First-principles data

Compound	Case	Theory	Remark	Layer-averaged reaction energy per molecule [eV]	re-adsorption reaction energy of the least strongly bound molecule [eV]
amorphous SiO2 with 4.1 OH per nm²	full inhibitor layer of pivalic acid (bound by tBuCOOH + OH* → C5H9O2* + H2O), 1.45 nm² cell, 2.8 molecules per nm²	HSE06-D3(BJ)//r²SCAN+rVV10	r2SCAN+rVV10 missed its lab check on layers' densities and losses; one patch of a glass that a learned potential made; the slab has a lower form	-0.06	0.00
amorphous HfO$_2$ with 6.7 OH per 100 Å² of surface	full inhibitor layer of ethanol (bound by EtOH + OH* → C2H5O* + H2O), in-plane cell area 1.19 nm², areal density of 5.9 molecules/nm²	rev-vdW-DF2//r²SCAN+rVV10	r2SCAN+rVV10 missed its lab check on layers' densities and losses; one patch of a glass that a learned potential made	-0.10	0.09
bare TiN(100)	full inhibitor layer of 1-octanethiol (bound by OctSH → C8H17S* + ½ H2), 1.78 nm² cell, 5.6 molecules per nm²	optB88-vdW//r²SCAN+rVV10	r2SCAN+rVV10 missed its lab check on layers' densities and losses; the layer may not be full	-1.99	-2.05
amorphous Al$_2$O$_3$ with 7.2 OH per 100 Å² of surface	full inhibitor layer of butyl(dimethylamino)dimethylsilane (bound by SiMe2(nBu)(NMe2) + H* → SiC6H15* + C2H7N), in-plane cell area 1.11 nm², areal density of 2.7 molecules/nm²	HSE06-D3(BJ)//r²SCAN+rVV10	r2SCAN+rVV10 missed its lab check on layers' densities and losses; one patch of a glass that a learned potential made; the slab has a lower form	-1.30	-1.27
bare Mo(110)	full inhibitor layer of p-toluidine (bound by toluidine → C7H8N* + ½ H2), 1.54 nm² cell, 2.0 molecules per nm²	optB88-vdW//r²SCAN+rVV10	r2SCAN+rVV10 missed its lab check on layers' densities and losses	-2.60	-1.96
amorphous Si3N4 with 4.3 NH2 and 4.3 NH per nm²	full inhibitor layer of (3-aminopropyl)triethoxysilane (bound by APTES → SiC9H22NO3* + H*, opening a bond of the surface), 1.16 nm² cell, 1.7 molecules per nm²	rev-vdW-DF2//r²SCAN+rVV10	r2SCAN+rVV10 missed its lab check on layers' densities and losses; one patch of a glass that a learned potential made; sensitive to the site; the slab has a lower form; this layer may not form	-1.53	-1.83
clean (111) facet of Cu	full inhibitor layer of trimethoxy(phenyl)silane (bound by SiPh(OMe)3 → SiC9H13O3* + ½ H2), in-plane cell area 1.48 nm², areal density of 2.0 molecules/nm²	optB88-vdW//r²SCAN+rVV10	r2SCAN+rVV10 missed its lab check on layers' densities and losses; the full layer is unfavourable at 200 °C and 100 Pa; this layer may not form	-0.18	-0.20
clean (0001) facet of Ru	full inhibitor layer of thiophene (bound by thiophene → C4H4S*), in-plane cell area 1.57 nm², areal density of 2.5 molecules/nm²	r²SCAN+rVV10	this method missed its lab check on layers' densities and losses; a denser layer of further products may form	-3.75	-2.73